Computed values

1. interstitial O at the metastable form of the coincidence interface of Al-terminated θ-CuAl2(001) with Ta-terminated WC-type TaN(0001), one solute per 1.08 nm² of interface, lattice-matched at 3:15 surface cells with a 15° twist, mismatch strain of 0.1% and -3.7% taken up by TaN: RPBE (remark: the same calculation in r2SCAN missed its lab check; an idealized interface, with no sites tried inside the TaN; the clean interface may be only metastable; the conductor would break within itself first; the fracture surfaces are metastable) change in Griffith work of interfacial separation per solute atom (Rice-Wang, negative if embrittling), solute on the CuAl₂ fracture surface -0.22 eV
2. C at the Σ13 (431)[-111] symmetric tilt grain boundary in bcc Mo, one solute atom per 1.01 nm²: DFT-PBEsol (remark: only its sign in r2SCAN was checked against measurements) Rice-Wang ΔW_sep per solute, most favorable free-surface site on either side of the fracture (< 0 embrittling) 0.37 eV
3. Th-doped Σ3 (111)[11̄0] symmetric tilt grain boundary of fcc Ir, 1 solute atom per 0.77 nm²: DFT-PBEsol (remark: only its sign in r2SCAN was checked against measurements) Rice-Wang ΔW_sep per solute, most favorable free-surface site on either side of the fracture (< 0 embrittling) -4.02 eV
4. interstitial fluorine at the Σ = 11 (113)[11̄0] symmetrical tilt grain boundary in fluorite-type CoSi₂, 1 solute atom per 0.94 nm²: DFT-r2SCAN (remark: not checked against measurements; the host has moments that may be an artifact; the fracture surfaces are metastable) Rice-Wang ΔW_sep per solute, most favorable free-surface site on either side of the fracture (< 0 embrittling) -2.08 eV, change in work of separation per unit area (solute at its most stable site on either fracture surface) -0.36 J m⁻², free surface segregation energy E_seg (bulk CoSi₂ interstitial reference, solute in its lowest-energy site on either fracture surface, exothermic negative) -4.87 eV
5. P substituting for Al at the Σ5 (310)[001] symmetric tilt grain boundary in CsCl-type IrAl, one solute atom per 0.85 nm²: DFT-r2SCAN (remark: not checked against measurements) Rice-Wang ΔW_sep per solute, most favorable free-surface site on either side of the fracture (< 0 embrittling) -1.48 eV, change in work of separation per unit area (solute at its most stable site on either fracture surface) -0.28 J m⁻², energy to transfer the solute from a substitutional site in bulk IrAl to its most stable site on either fracture surface -3.78 eV
6. carbon at the coincidence-lattice interface between the (111) face of Ir and the (0001) face of Ti, one solute per 1.02 nm² of interface, lattice-matched at 16:13 surface cells with a 13.9° twist, mismatch strain of 2.7% and 2.7% taken up by Ti: DFT-r2SCAN (remark: this method missed its lab check; an idealized interface, with no sites tried inside the Ti; the interface's composition is only metastable; a lower structure may exist; the conductor would break within itself first) Rice-Wang change in work of separation per solute atom, solute on the Ti fracture surface (negative if embrittling) -1.06 eV, ΔW_sep (solute on the Ti fracture surface) -0.17 J m⁻²
7. Ag at the coincidence interface between Ru(0001) and β-Si₃N₄(0001), one solute per 1.58 nm² of interface, lattice-matched at 25:3 surface cells with a 30° twist, mismatch strain of 2.6% and 2.6% taken up by Si₃N₄: DFT-PBEsol (remark: the same calculation in r2SCAN missed its lab check; an idealized interface, with no sites tried inside the Si3N4) Rice-Wang change in work of separation per solute atom, solute on the Ru fracture surface (negative if embrittling) -0.32 eV
8. F at the Mo/β-Si₃N₄ coincidence phase boundary, (110) plane of Mo against (0001) plane of β-Si₃N₄, one solute per 1.05 nm² of interface, lattice-matched at 15:2 surface cells with a 19.5° twist, mismatch strain of 3.6% and 1.5% taken up by Si₃N₄: DFT-PBEsol (remark: the same calculation in r2SCAN missed its lab check; an idealized interface, with no sites tried inside the Si3N4; a lower, rearranged form isn't counted; the fracture surfaces are metastable) Rice-Wang change in work of separation per solute atom, solute on the Mo fracture surface (negative if embrittling) -0.92 eV
9. interfacial C in the Mo(110)/SiO₂(0001) coincidence interface (crystalline SiO₂, α-quartz structure, O-terminated), one solute per 1.19 nm² of interface, lattice-matched at 17:6 surface cells with a 4.7° twist, mismatch strain of -0.9% and -4.3% taken up by SiO₂: DFT-PBEsol (remark: the same calculation in r2SCAN missed its lab check; an idealized interface, with no sites tried inside the SiO2; the partner has distorted; the conductor would break within itself first; the fracture surfaces are metastable; the bare oxygen-rich face may have a lower form) Rice-Wang change in work of separation per solute atom, solute on the Mo fracture surface (negative if embrittling) -0.42 eV
10. Cl substituting for Sc at the coincidence interface of Al3Sc(111) with two sheets of graphene, 1 solute per 0.87 nm², 3:16 surface-cell coincidence, twist 30°, graphene strain 1.8% and 1.8%: RPBE+D4 (remark: the same calculation in r2SCAN missed its lab check; an idealized interface, with no sites tried inside the graphene) change in Griffith work of interfacial separation per solute atom (Rice-Wang, negative if embrittling), solute on the Al₃Sc fracture surface -0.42 eV
11. H at the Rh(111)/TiN(001) coincidence interface, one solute per 1.00 nm² of interface, lattice-matched at 16:11 surface cells with a 4.3° twist, mismatch strain of 2.4% and -0.8% taken up by TiN: RPBE (remark: the same calculation in r2SCAN missed its lab check; an idealized interface, with no sites tried inside the TiN) Rice-Wang change in work of separation per solute atom, solute on the Rh fracture surface (negative if embrittling) -0.53 eV
12. S substituting for Si at the coincidence interface of B20 CoSi(001) with Ru(0001), one solute per 0.96 nm² of interface, lattice-matched at 5:15 surface cells with a 11.6° twist, mismatch strain of 2.5% and -1.4% taken up by Ru: RPBE (remark: the same calculation in r2SCAN missed its lab check; an idealized interface, with no sites tried inside the Ru; the interface was relaxed in a higher electronic state; the host has moments that may be an artifact; the conductor would break within itself first) change in Griffith work of interfacial separation per solute atom (Rice-Wang, negative if embrittling), solute on the CoSi fracture surface -1.27 eV
13. Mo at the coincidence interface of Rh(111) with Al-terminated α-Al2O3(0001), one solute atom per 0.75 nm², matched at 3:1 surface cells, rotated by 30°, Al2O3 strained by -2.2% and -2.2%: RPBE (remark: the same calculation in r2SCAN missed its lab check; an idealized interface, with no sites tried inside the Al2O3; the cell's two interfaces act on each other across the thin layer) Rice-Wang change in work of separation per solute atom, solute on the Rh fracture surface (negative if embrittling) -0.05 eV
14. interstitial F at the Σ5 (210)[001] symmetric tilt grain boundary in CsCl-type RuAl, one solute atom per 1.19 nm²: RPBE (remark: not checked against measurements) Rice-Wang ΔW_sep per solute, most favorable free-surface site on either side of the fracture (< 0 embrittling) -3.65 eV
15. interfacial Cl in the Cu(111)/SiO₂(0001) coincidence interface (crystalline SiO₂, α-quartz structure, O-terminated), one solute per 0.66 nm² of interface, lattice-matched at 4:1 surface cells with a 0° twist, mismatch strain of 2.8% and 2.8% taken up by SiO₂: RPBE (remark: the same calculation in r2SCAN missed its lab check; an idealized interface, with no sites tried inside the SiO2; the conductor would break within itself first; the bare oxygen-rich face may have a lower form) Rice-Wang change in work of separation per solute atom, solute on the Cu fracture surface (negative if embrittling) -2.72 eV
16. F at the (10-12)[1-210] symmetric tilt grain boundary in hcp Ru, one solute atom per 0.69 nm²: DFT-PBEsol (remark: only its sign in r2SCAN was checked against measurements) Rice-Wang ΔW_sep per solute, most favorable free-surface site on either side of the fracture (< 0 embrittling) -4.59 eV